DFT results

- B4C in Cm: revPBE+D3 cell volume per atom 7.1 A^3/atom